{"formula": "orthorhombic SrCaMgPAs", "sg": "Cmc21, No. 36", "xc": "PET-OMAD-S+D3(BJ) (machine-learned potential)", "bulk modulus B0 [GPa]": 47}
{"formula": "Sn2TiO4", "sg": "P42/mbc", "xc": "PBEsol", "formation energy from the elements [eV/atom]": -2.1}